{"compound": "parallel bilayer of Bi2SeTe2 in AbCaB AbCaB stacking", "system": "registry given bottom first, anions in caps", "method": "r²SCAN+rVV10", "remark": "not checked against measurements", "energy relative to AbCaB CaBcA stacking [meV per unit cell]": 16.17}
{"compound": "parallel bilayer of Sb2Te3 with its upper layer shifted 1/6 of the cell's long diagonal from AbCaB BcAbC stacking", "system": "sites lettered from the bottom, anions in capitals, AbCaB CaBcA is at 1/3", "method": "r²SCAN+rVV10", "remark": "not checked against measurements", "energy relative to AbCaB CaBcA stacking [meV per unit cell]": 91.16, "interlayer spacing between the facing atomic planes [Å]": 3.597}